Calculated properties

compound, space group, system, method, remark, ionization potential [eV]
Ge2Sb4Se3Te5, Cm, "sheet, 1 layer", r²SCAN, doubtful, 5.89